DFT results

[DFT-r2SCAN] NbWSe2Te2 (P3m1, trigonal) (remark: doubtful: it includes the strain energy of another functional's geometry): formation energy = -0.53 eV/atom
[TPSS] AgSbSe2 (P3m1, trigonal) (remark: doubtful: it includes the strain energy of another functional's geometry): formation energy = -0.06 eV/atom; vs expt.: AgSbSe2 (Fm-3m): formation enthalpy -91 kJ/mol, or -0.236 eV/atom (298 K, EMF)
[DFT-PBE] Sn3C2Ge (C2221, orthorhombic): formation energy = 0.68 eV/atom
[SevenNet-0 (machine-learned potential)] CsCl-type TaMo: formation energy = -0.30 eV/atom
[DFT-PBEsol] CoAl2 (I4/mmm, tetragonal): formation energy = -0.33 eV/atom
[WC] PbZn2S2Se (P3m1, trigonal) (remark: doubtful: it includes the strain energy of another functional's geometry): formation energy = -0.59 eV/atom
[DFT-PBEsol] cubic SrRuO3: formation energy = -1.85 eV/atom
[LAK] HfZrO4 (I41/a, tetragonal) (remark: doubtful: it includes the strain energy of another functional's geometry): formation energy = -3.84 eV/atom
[DFT-PBEsol] Zn2GaSc3O8 (Cm, monoclinic) (remark: doubtful: it includes the strain energy of another functional's geometry): formation energy = -2.68 eV/atom
[MACE-MPA-0 (machine-learned potential)] Ni6AuCu2Sn3 (Immm, orthorhombic): formation energy = -0.13 eV/atom
[rSCAN] W3RuN4 (P3m1, trigonal) (remark: doubtful: it includes the strain energy of another functional's geometry): formation energy = -0.03 eV/atom
[PET-OMat-S (machine-learned potential)] Mn2Ni4InGa (R-3m): formation energy = -0.20 eV/atom
[WC] NaBe2Ge2 (P4/nmm, tetragonal): formation energy = 0.03 eV/atom
[DFT (LDA)] TaRuRhCo (Pmmm, orthorhombic) (remark: doubtful: it includes the strain energy of another functional's geometry): formation energy = -0.32 eV/atom
[DFT-PBE] Pb2HfTiO6 (Pmm2): formation energy = -2.46 eV/atom
[TPSS] SrSnSb (R3, rhombohedral) (remark: doubtful: it includes the strain energy of another functional's geometry): formation energy = -0.48 eV/atom
[DFT-PBEsol] T-La2CuO4 (I4/mmm, tetragonal): formation energy = -2.62 eV/atom
[DFT-PBE] PdNi6Al (P4/mmm, tetragonal) (remark: doubtful: it includes the strain energy of another functional's geometry): formation energy = -0.18 eV/atom
[r2SCAN+D3(BJ)] Cd2Ge2P3Cl3 (C2/m, monoclinic) (remark: doubtful: it includes the strain energy of another functional's geometry): formation energy = -0.34 eV/atom
[DFT-PBEsol] Cd3SbAs (Cmme, orthorhombic): formation energy = 0.13 eV/atom
[PET-OMat-S (machine-learned potential)] ZrTiH2 (Pmm2): formation energy = -0.39 eV/atom
[DFT-PBEsol] Be3ZnO4 (Amm2) (remark: doubtful: it includes the strain energy of another functional's geometry): formation energy = -2.37 eV/atom
[DFT-PBE] Be15Hf6Ni8 (Fm-3m, cubic): formation energy = -0.41 eV/atom
[DFT-PBEsol] B4NAs3 (Pmm2, orthorhombic): formation energy = 0.01 eV/atom